First-principles data

At the DFT-LDA level, the NiZnSn2(10-10) surface (P-3m1, #164) (3.7 Å thin film) shows a specific surface energy of 1.0 J m⁻².
According to PET-OMat-S (machine-learned potential), Pb5Se4Te (R-3m, #166) has a V/N of 31 Å3/atom.